{"compound": "Na5NpS5", "space_group": "C2/m", "method": "r2SCAN shifted to the HSE06 gap", "calculated absorption onset relative to the band gap [eV]": 0.06, "photon energy hν at the 10 per micron onset of direct absorption [eV]": 2.30, "direct absorption coefficient at 589 nm [per μm]": 2.8, "maximum theoretical PV efficiency for a 0.5-micrometer-thick absorber (direct absorption only) [%]": 23.4}
{"compound": "monoclinic intermetallic Ta4Nb3Mo4", "space_group": "C2/m, monoclinic", "method": "r2SCAN", "density of states at the Fermi energy [per eV per atom]": 0.83}
{"compound": "cubic strontium hafnium iridium oxide Sr2HfIrO6", "space_group": "Fm-3m, cubic", "method": "r2SCAN", "Drude plasma frequency [eV]": 2.17, "√⟨v_F²⟩ [×10⁵ m/s]": 2.84, "resistivity–mean free path product (ρλ) [×10⁻¹⁶ Ω m²]": 30.8, "degree of transport spin polarisation [%]": -100}
{"compound": "monoclinic AuNb(PO4)2", "space_group": "C2/m, monoclinic", "method": "r2SCAN", "average net Bader charge per Au atom [e]": 0.56, "average net Bader charge per Nb atom [e]": 3.04, "average net Bader charge per P atom [e]": 3.91, "average net Bader charge per O atom [e]": -1.43}
{"compound": "monoclinic C4H7N3O3", "space_group": "P2_1/c, monoclinic", "method": "r2SCAN+rVV10 shifted to the HSE06 gap", "long-wavelength index of refraction": 1.67, "electronic dielectric constant": 2.78, "refractive index at 589 nm": 1.69, "birefringence in the long-wavelength limit": 0.316, "Δn at 589 nm": 0.338, "constringence": 40}
{"compound": "orthorhombic intermetallic Y4Ga3Sn", "space_group": "Pmm2, orthorhombic", "method": "r2SCAN", "worst-axis ρ0λ [×10⁻¹⁶ Ω m²]": 49.7, "degree of transport spin polarisation [%]": 27}
{"compound": "tetragonal intermetallic MgMn4Rh5", "space_group": "P4/mmm, tetragonal", "method": "r2SCAN", "average net Bader charge per Mg atom [e]": 1.58, "average net Bader charge per Mn atom [e]": 0.82, "average net Bader charge per Rh atom [e]": -0.97}
{"compound": "hexagonal intermetallic TbPdIn", "space_group": "P-62m, hexagonal", "method": "r2SCAN", "Re(ε) at 633 nm": 1.1, "optical dielectric constant (imaginary part, 633 nm)": 16}
{"compound": "orthorhombic rubidium nickel cobalt sulfide Rb2Ni2CoS4", "space_group": "Fmmm, orthorhombic", "method": "r2SCAN", "rubidium 4p occupation number per atom": 6.0, "occupied Rb 4p band center relative to the valence band maximum [eV]": -12.03, "nickel 3d occupation number per atom": 8.7, "occupied Ni 3d band center relative to the valence band maximum [eV]": -2.04, "cobalt 3d occupation number per atom": 7.7, "occupied Co 3d band center relative to the valence band maximum [eV]": -2.13}
{"compound": "triclinic CoP2O7", "space_group": "P-1, triclinic", "method": "r2SCAN+U", "V/N [Å^3/atom]": 11}
{"compound": "SrY4Au5", "space_group": "P4/mmm", "method": "r2SCAN", "wavelength of the reflectance dip [nm]": 460, "reflectance at the dip [%]": 29}
{"compound": "C7H14N4OS", "space_group": "P-1", "method": "r2SCAN+rVV10", "conduction-band density-of-states effective mass [m₀]": 5.5, "conduction band effective density of states Nc at 300 K [per cm³]": 3.3e+20, "energy offset of the second conduction band from the first [eV]": 0.02, "effective hole mass [m₀]": 43, "hole DOS effective mass [m₀]": 17, "valence band effective density of states Nv at 300 K [per cm³]": 1.7e+21}